First-principles data

[r2SCAN+D3(BJ)] Cs2AgBiBr6 in Fm-3m, at 4.5 GPa: electron effective mass = 0.29 m0
[HSE06 hybrid DFT] O7Ru2Y2 pyrochlore, -2% equibiaxial strain in (001) (remark: doubtful: the run may have ended in a false, metastable or unconverged electronic or spin state): net magnetic moment μ = 0.00 μB/atom